Calculations on AgGaTe2 (space group I-42d) with r2SCAN with spin-orbit coupling yield an inversion energy by r2SCAN (negative if inverted) of 0.62 eV.
Calculations on Ge₅Te₆ (space group C2/m) with r2SCAN with spin-orbit coupling yield an inversion energy by r2SCAN (negative if inverted) of 0.07 eV.